Simulation summary

We ran LDA on r2SCAN+rVV10 geometries on a slab model of the orthorhombic Pca21 HfO2 (010) surface (free-standing, 6 cation layers) (polarization along c, 2×1 supercell, unpassivated, 1 Ti on Hf sites per 53 Å², in the central layers) (remark: not checked against measurements) and found that its solution energy relative to rutile TiO2 and monoclinic HfO2 is 0.127 eV per Ti.